BaGeP2S6 (#4) | DFT-r2SCAN | clamped-ion dielectric permittivity ε(∞) 5.41
BaCuP (#109) | r²SCAN+rVV10 | Cu EFG Vzz 12.53 10²¹ V/m² | field-gradient asymmetry (Vxx − Vyy)/Vzz at the Cu nucleus 0.10 | ⁶³Cu nuclear quadrupole resonance frequency 33.37 MHz | ⁶³Cu nuclear quadrupole coupling constant (NQCC) 66.63 MHz
KO2Y (#166) | DFT-r2SCAN | ΔHf -3.0 eV atom⁻¹
Tl3InMo2O8 (C2) | r²SCAN+rVV10 | average volume per atom 19 Å³/atom
barium zinc fluoride (BaZnF4) (#36) | DD-r²SCANH with spin-orbit coupling | theoretical VBM–CBM gap 10.3 eV
zinc tungsten oxide (ZnWO4) (#12), ISPIN = 1 | DFT-r2SCAN | theoretical VBM–CBM gap 2.7 eV
CsPbRh3S2 (#166) | DFT-r2SCAN | ΔHf -0.5 eV atom⁻¹
Au3CaP2 (#194) | DFT-PBEsol | average volume per atom 21 Å³/atom
AuBTe2 (#72) | r²SCAN+D4 | average volume per atom 24 Å³/atom
LiMgAgSn (F-43m) | DFT-r2SCAN | solar absorption efficiency of a flat surface 43 % | −Re(ε)/Im(ε) at a wavelength of 250 nm 1.83 | power reflection coefficient at 250 nm 72 % | daylight transmittance at a film thickness of 10 nm 8 % | reflectance difference between polarizations at 250 nm 0 points | intermediate-to-maximum principal plasma frequency ratio 1
AlGeLi (#129) | DFT-PBEsol | ρ 3.29 g/cc | density of states at the Fermi energy 0.19 per eV per atom
KNaTe (P4/nmm) | r²SCAN+rVV10 | ΔHf -1.2 eV atom⁻¹
B4N4P4Se3 (#143) | DFT-r2SCAN | average volume per atom 27 Å³/atom
AlHSe2 (#28) | HSE06 with spin-orbit coupling | spin splitting at the bottom of the conduction band with the HSE06 hybrid functional 0.000 meV | HSE06+SOC band gap 3.77 eV | uniaxial share of the spin texture around the valence band maximum, calculated with HSE06 100 % | valence-band-edge spin splitting calculated with HSE06 31 meV | HSE06 conduction-band-edge Rashba constant 0.02 eV Å | αR (VBM, HSE06) 0.36 eV Å
Cl4SrTl2 (#139) | r²SCAN+rVV10 | ΔHf -1.9 eV atom⁻¹
defect chalcopyrite ZnGa2Se4 (I-4), gap: HSE06, wavelength: 2000, thickness: 500 | an independent-particle absorption spectrum (r²SCAN+rVV10, shifted to HSE06's gap) | theoretical blueshift of the optical absorption onset from the electronic band gap 0.04 eV | variation of the optical absorption onset with polarisation 0.06 eV | absorption coefficient at 2000 nm 0.00 per μm | theoretical maximum solar cell efficiency for a film 500 nm thick 10.2 %